Computed values

## ordered Zr0.5Ti0.5S2Br2 (C2, #5)
HSE12s+SOC results
remark: doubtful: it includes the strain energy of another functional's geometry
energy of mixing from ZrS2Br2 and TiS2Br2 in the C2/m structure: 3.993 meV/atom